Calculations on a gain peak (mostly the antisymmetric deformation of CH3 bonded to Si) in the infrared difference spectrum (after less before, reacting groups only, field normal to the surface, 20 cm-1 line width) of the step Si-H* + SiMe3Cl → Si-SiMe3* + HCl on H-passivated Si(100)-2×1 surface made up of H–Si–Si–H dimers (cell area 1.2 nm²) with r2SCAN+rVV10 (remark: the product may have lower forms) yield a band position (harmonic approximation) of 1451 cm^-1.

Calculations on the bond scission of adsorbed CCHCHCCCHO that gives CCHCHCCCO* and H* on rhodium (211) with optB88-vdW//rev-vdW-DF2 (remark: not checked against measurements) yield a reaction energy for separately adsorbed reactants and products of 0.15 eV.

Calculations on the CH(SiCl3)CHCHCHCH ring adsorbed on Ni/Si-terminated NiSi(111) with RPBE//rev-vdW-DF2 (remark: the same calculation in rev-vdW-DF2 missed its lab check) yield an adsorbate binding energy (negative = attractive) of -0.55 eV and a reaction energy of formation from gaseous HCl, SiH4, CH4 and H2 of 3.96 eV.

Calculations on the reaction O-H* + HfCl4 → O-HfCl3* + HCl at a full inhibitor layer of butanethiol (bound by BuSH + OH* → C4H9S* + H2O; 3.1 per nm²), less one molecule per cell, on amorphous Ta2O5 surface bearing 4.7 OH groups per nm² (1.27 nm² supercell) with HSE06-D3(BJ)//r2SCAN+rVV10 (remark: not checked against measurements; one patch of a glass that a learned potential made; the separated products may be too high; the slab has a lower form) yield a reaction energy to the fully separated products, referenced to the separated reactants of -0.94 eV.

Calculations on the gas-phase dissociation TeCl(OEt)⁺ → TeCl⁺ + OEt with ωB97M-V//ωB97X-D3(BJ) (remark: not checked against measurements; a structure keeps a stray imaginary mode) yield a D(0 K) of 2.79 eV.

With r2SCAN with a full core hole, we obtain for a hydroxyl's O at interstitial H (charge +1) in a-In–Ga–Zn–O with cation ratio In:Ga:Zn = 5:1:6 (remark: such values missed their lab check; a learned potential made the glass; some sites include a lasting rearrangement of the glass) a 16-site average of the O K-shell photoabsorption threshold Eth (0.25 Mb crossing, 1 eV smearing, calibrated to the experimental ZnO peak position) of 533.16 eV, a lowest O K-edge XAS onset energy among 16 sites (at a cross section of 0.25 Mb, broadened by 1 eV, aligned to the experimental ZnO peak) of 532.60 eV, a maximum O K-edge absorption onset over 16 sites (cross-section threshold 0.25 Mb, 1 eV broadening, calibrated to the measured ZnO peak) of 533.66 eV, a SD (1σ) of the O K-edge XANES onset energy over 16 sites of 0.34 eV, an average O K-edge XAS onset for the 8 atoms with 2 In and 1 Zn nearest neighbors (σ_abs = 0.25 Mb, 1 eV broadening, calibrated against the measured peak of ZnO) of 533.08 eV and an average O K-edge XAS onset for the 5 atoms with 1 In and 2 Zn nearest neighbors (σ_abs = 0.25 Mb, 1 eV broadening, calibrated against the measured peak of ZnO) of 533.25 eV.

With ωB97M-V/SMD//B3LYP-D4 with no outer waters, we obtain for the aqueous conversion of [Bi(H2PO4)(OH)(H2O)4]⁺ (pentagonal pyramidal, singlet, ligand bound by 1 phosphoryl O, protonated at phosphoryl O ×2) to [Bi(HPO4)(H2O)4]⁺ (octahedral, singlet, ligand bound by 2 phosphoryl O, protonated at phosphoryl O) (balanced by liquid water; ligand, in any protonation state: phosphate) (remark: not checked against measurements) a standard-state Gibbs free energy change (25 °C) of 11.1 kJ/mol.

Calculations on polar orthorhombic (Pca21) HfO2 ((001)-oriented film under -2% epitaxial (biaxial) strain, coherent switching in which polar and spacer layers interchange) with PBEsol (remark: the same calculation in r2SCAN+rVV10 missed its lab check; real films switch at far lower fields) yield an intrinsic coercive field from the maximum slope of the switching path, forward of 20.7 MV/cm and an intrinsic switching field from the maximum slope of the energy path, backward of 20.2 MV/cm.

Calculations on the (P_Si + Ge_Si) complex in β-silicon nitride (space group No. 176) (charge -1, atom: Ge with 4 N at 1.82 to 1.86 Å, part of the defect) with PBEsol ΔSCF on r2SCAN geometries (remark: such values missed their lab check) yield a Ge 2p core-level shift with respect to Ge_Si in the 0 charge state of -0.45 eV.

Calculations on a Ga atom (neighbours O at 1.82, 1.83, 1.85 and 1.88 Å; nearest metal Ga at 3.11 Å; 4.9 Å from the defect) at an O vacancy (charge +1; the missing O was bonded to 1 In, 1 Ga and 2 Zn; nearest metals Zn at 2.2 Å, Ga at 2.3 Å, In at 2.5 Å, Zn at 2.7 Å and Zn at 2.9 Å) in a-In–Ga–Zn–O with cation ratio In:Ga:Zn = 1:1:2 with r2SCAN (remark: a learned potential made the glass; this form is never the stable one in HSE06) yield an atomic s spin population ρs in the PAW sphere of 0.002 electrons, a spin-up minus spin-down p occupancy of the atom's PAW sphere of 0.002 electrons and a d-orbital spin population in the atom's PAW sphere of 0.001 electrons.

Calculations on the gas-phase silylation SiHCl3 + SiHCl3 → SiHCl2SiCl3 + HCl with transition-state theory with Eckart tunneling on ωB97M-V//ωB97X-D3(BJ) (remark: not checked against measurements) yield a log10 P_rxn (per collision, T = 100 °C, high-pressure limit) of -43.9, a log10 P_rxn (per collision, T = 200 °C, high-pressure limit) of -35.7, a log10 P_rxn (per collision, T = 300 °C, high-pressure limit) of -30.3 and a log10 P_rxn (per collision, T = 400 °C, high-pressure limit) of -26.4.

Calculations on the reaction Si-C + H2 → Si-H + H-C of one molecule with one Si-C bond in organosilicate glass (SiCOH) with 25% of the bridging O atoms replaced by CH2 (Si32C16O48H32 supercell) (one representative site, d(Si–C) = 1.88 Å, attacked Si bound to 2 O + 2 C, leaving C to 2 H + 2 Si, ∠Si–C–X = 107°, 108°, 118°) with r2SCAN+rVV10 (remark: the glass is a bond-switching model) yield a ΔE_ZPE (free gas + empty glass → pre-reactive complex) of 0.04 eV and a ZPE correction to ΔE_rxn (relative to the separated gas molecule and glass) of 0.29 eV.

With HSE06 on r2SCAN geometries, we obtain for an O atom (bonded to 3 In; 3.74 Å from the defect) at interstitial H (charge -1; as a hydroxyl; nearest metals Zn at 2.3 Å, Ga at 2.3 Å, In at 2.5 Å, Ga at 2.8 Å and In at 2.8 Å) in amorphous InGaZnO4 generated with a cooling rate of 3 K/ps (remark: such values missed their lab check; a learned potential made the glass; it may ionize in a larger cell; metals trap two of the electrons, and in HSE06 such forms are almost never as stable as charge +1) a ¹⁷O quadrupolar coupling constant C_Q of 4.59 MHz.

With r2SCAN+rVV10, we obtain for the ligand transfer O* + NbF5 → O-NbF4* + F*, which hands F to a top Ga atom (originally bonded to 3 O) on clean β-Ga2O3(010) surface (1.37 nm² surface cell) (remark: the surface is metastable, as it has a lower form) a r(F–Ga) for the newly formed bond, product of 1.75 Å and a r(Nb–O) for the newly formed bond, product of 2.04 Å.

With ωB97M-V//ωB97X-D3(BJ), we obtain for the gas-phase dissociative ionization e⁻ + i-C3F7OCH3 → CH3OC(CF3)2 + F⁺ + 2 e⁻ (parent molecule: heptafluoroisopropyl methyl ether) a thermochemical threshold at 0 K of 22.16 eV.

With HSE06-D3(BJ)//r2SCAN+rVV10, we obtain for the reaction O-H* + Hf(OiPr)4 → O-Hf(OiPr)3* + iPrOH (Hf(OiPr)4 = tetraisopropoxohafnium) at a full inhibitor layer of bis(dimethylamino)dimethylsilane (bound by SiMe2(NMe2)2 + H* → SiC4H12N* + C2H7N; 2.1 per nm²), less one molecule per cell, on amorphous SiO2 surface bearing 4.1 OH groups per nm² (1.45 nm² supercell) (remark: not checked against measurements; an unconfirmed saddle; crowded by its periodic images; one patch of a glass that a learned potential made; the reference layer relaxed to a lower form; the slab has a lower form) an activation energy from the adsorbed state of 0.30 eV.

With optB88-vdW//rev-vdW-DF2, we obtain for the reaction Al(CH3)2BrCl* + TaBr4* → Ta(CH3)Br4* + Al(CH3)BrCl* on Al-terminated Al3Ta(110) (remark: this method puts whole depositions too far uphill) a reaction energy for separately adsorbed reactants and products of 0.61 eV.

With r2SCAN+rVV10, we obtain for a free-standing Hf0.5Zr0.5O2 slab (parent phase: monoclinic P21/c, orientation: (001), cation layers: 4) (Hf/Zr in alternate layers, double-sided adsorption, 2 H2O per side, cell area 27 Å²) (remark: not checked against measurements; sensitive to the arrangement of H) a distance between cation planes 1 and 2, counting from the side with the higher vacuum potential of 2.632 Å, a distance between cation planes 2 and 3, counting from the side with the higher vacuum potential of 2.606 Å and a distance between cation planes 3 and 4, counting from the side with the higher vacuum potential of 2.629 Å.

Calculations on VIr3 (space group Pm-3m) with RPBE (remark: not checked against measurements) yield a squared intraband plasma frequency in energy units, ħ²ω_p² of 28.5 eV².

Calculations on the aqueous cleavage of the Ge-S bond of Ge(OH)3-SGeH3 (a cluster model of sulfur-passivated germanium) by HF2⁻ (with 3 extra explicit water molecules and 1 M etchant, via an associative route) with ωB97M-V/SMD//B3LYP-D4 (remark: this method missed its lab check) yield a gas-phase electronic contribution to ΔG‡ at 25 °C of -116.6 kJ/mol, an implicit solvation contribution to the free energy barrier at 25 °C of 113.3 kJ/mol, a ZPE correction to the activation free energy at 25 °C of 9.0 kJ/mol, a thermal enthalpy correction to ΔG‡ (excluding ZPE) at 25 °C of -2.7 kJ/mol and an entropic contribution (−TΔS‡) to the Gibbs free energy of activation at 25 °C of 59.4 kJ/mol.

Calculations on CH3C(C)CH2 adsorbed on the (110) facet of Mo5Si3 with Si as the terminating layer with rev-vdW-DF2 (remark: this method missed its lab check) yield a formation energy with CH4(g) and H2(g) as reference states of 3.34 eV.

With HSE06 on r2SCAN+rVV10 geometries, we obtain for layered hexagonal (held flat) GaN with Sc on 25% of the cation sites (clamped to the wurtzite phase's (0001) plane at +2% biaxial strain, one quasi-random Ga36Sc12N48 cell) (remark: this method missed its lab check) a calculated electronic band gap (counting any defect levels) of 2.99 eV.

With scalar-relativistic LDA, we obtain for an isolated pair of neutral S and Zn atoms (lowest electronic state found, head-on collision, by centre-of-mass energy) (remark: not checked against measurements) a minimum internuclear distance at a collision energy of 1000 eV of 0.4869 Å and a minimum internuclear distance at a collision energy of 3000 eV of 0.3246 Å.

With r2SCAN+rVV10, we obtain for a Cl atom (bonded to 2 Ru and Al of the surface; one of 3 alike) of reacted GeCl4 (split into ClGe (on Ru) and 3 × Cl (on Al and Ru)) on clean (110) surface of RuAl (surface coverage 1.00 nm⁻²) (remark: other products may be lower) a shortest adsorbate–surface Cl–Ru distance of 2.42 Å, a maximum bond length r_max(Cl–Ru_surf) of 2.50 Å, an adsorbate–substrate bond distance d(Cl–Al) of 2.44 Å and a z coordinate relative to the highest non-hydrogen atom of the slab without adsorbate of 1.9 Å.